formula, symmetry, case, method, remark, result, measured
Mn2F5, Cmmm, -, r2SCAN+U, -, density 3.31 g/cm³; E_hull (compound itself excluded from the hull) 16 meV per atom; DOS at the Fermi level 0.12 per eV per atom, "Mn2F5 (phase not stated): density 3.86 g/cm³ (powder, directly measured, not X-ray)"
monoclinic CuLiO2, "C2/m, No. 12", -, r2SCAN+U, -, ΔE_f -1.24 eV atom⁻¹, -
BaTiN2, P4/nmm, -, r2SCAN, -, ΔE_f -1.52 eV atom⁻¹, -
hexagonal AsCoPd, "P-62m, No. 189", -, r2SCAN, -, modulus of elasticity in shear 61 GPa; modulus of elasticity 165 GPa, -
Li3NbO3, Pmn21, -, r2SCAN, -, density 4.20 g/cm³; E_hull (compound itself excluded from the hull) 52 meV per atom; atomisation energy per atom 5.10 eV atom⁻¹, -
monoclinic AlCl4Li, "P21/c, No. 14", -, r2SCAN0, -, voltage window width ΔV (vs. Li) 2.65 V, -
Cu3GeO5, P63/mmc, -, r2SCAN, -, volume per atom 11.7 A^3/atom, -
triclinic AlGe3MoN5, "P1, No. 1", -, r2SCAN, -, ΔE_f -0.52 eV atom⁻¹, -
rhombohedral CTh, "R-3m, No. 166", -, r2SCAN, -, modulus of elasticity in shear 56 GPa; modulus of elasticity 148 GPa, -
orthorhombic GeIr5Mo4, "Pmc21, No. 26", -, r2SCAN, -, ΔE_f -0.29 eV atom⁻¹, -
monoclinic CsCuTe3, "C2/c, No. 15", -, HSE06, -, calculated E_g^dir 0.81 eV; calculated band gap including spin-orbit coupling 0.50 eV, -
MgSb2S4, Fd-3m, -, r2SCAN, -, volume per atom 24.8 A^3/atom, -
trigonal HfO6RuZn, "P-31c, No. 163", -, r2SCAN, -, calculated energy gap 0.00 eV, -
orthorhombic Ca3IrO5, "Pnma, No. 62", -, r2SCAN, -, density 5.12 g/cm³; E_hull (compound itself excluded from the hull) 49 meV per atom; atomisation energy per atom 5.51 eV atom⁻¹, -
hexagonal AsLi3, "P63/mmc, No. 194", -, DD-r2SCANH with spin-orbit coupling, -, minimum direct energy gap less the fundamental gap with the dielectric-dependent hybrid DD-r²SCANH 1.42 eV, -
monoclinic GaOSc, "P21/c, No. 14", -, r2SCAN, -, density 5.08 g/cm³; E_hull (compound itself excluded from the hull) 98 meV per atom; atomisation energy per atom 5.51 eV atom⁻¹; DOS at the Fermi level 0.15 per eV per atom, -
tetragonal CFeHfNb, "I4mm, No. 107", -, r2SCAN, the magnetic order is undecided, maximum magnetic moment on an individual atom 1.57 μB; μ_0M 0.19 T; abs((N_↑ − N_↓)/(N_↑ + N_↓)) at E_F 50 %; energy advantage of parallel spin alignment over the best alternative arrangement 0.9 meV per magnetic atom, -
monoclinic GaGdO2, "P21, No. 4", -, r2SCAN, -, volume per atom 14.9 A^3/atom, -
orthorhombic AuGeNbO5, "Pca21, No. 29", -, r2SCAN+rVV10, -, ΔE_f -1.93 eV atom⁻¹, -
Ir2MoO7, Cmc21, -, r2SCAN+rVV10, -, ΔE_f -1.34 eV atom⁻¹, -
orthorhombic H3IrO3, "P212121, No. 19", -, HSE06, -, calculated E_g^dir 3.69 eV, -
tetragonal GeMn2Nb3, "I41/amd, No. 141", "double counting: fixed, bands: r2scan, kelvin: 600", r2SCAN+DMFT at 600 K with a fixed double counting, -, magnetic-ion share of the DMFT DOS at the gap edge where that share is smaller (0 if gapless or if a wide band sets the gap) 0.00 %, -
TlTaO3, P4mm, -, r2SCAN, -, density 8.95 g/cm³; atomisation energy per atom 6.12 eV atom⁻¹, -
tetragonal Co3Pd5, "P4/mmm, No. 123", -, r2SCAN, -, density 10.86 g/cm³; E_hull (compound itself excluded from the hull) -4 meV per atom; atomisation energy per atom 4.36 eV atom⁻¹; DOS at the Fermi level 0.62 per eV per atom, -